Simulation summary

| formula | case | method | remark | average initial-state O 1s core-level binding energy shift relative to the same atoms in the defect-free structure [eV] |
|---|---|---|---|---|
| amorphous In-Ga-Zn oxide (In:Ga:Zn = 5:1:6) | 11 O atoms (those within 4 Å of the defect) at an O vacancy (charge +2; the missing O was bonded to 2 In and 2 Zn; nearest metals Zn at 2.1 Å, In at 2.2 Å, In at 2.3 Å, Zn at 2.4 Å and Zn at 3.2 Å) | r2SCAN | not checked against measurements; a learned potential made the glass; without the cell's charged background, about 0.2 eV higher per unit of positive charge | 0.29 |
| amorphous mixed oxide of indium, gallium and zinc in the atomic proportions 1:4:1 | 11 non-hydroxyl O atoms (those within 4 Å of the defect) at interstitial H (charge -1; as a hydroxyl; nearest metals Ga at 2.4 Å, Ga at 2.4 Å, Ga at 2.5 Å, In at 2.6 Å and Ga at 2.8 Å) | r2SCAN | not checked against measurements; a learned potential made the glass; metals trap two of the electrons, and in HSE06 such forms are almost never as stable as charge +1; includes a lasting rearrangement of the glass; without the cell's charged background, about 0.2 eV higher per unit of positive charge | -0.12 |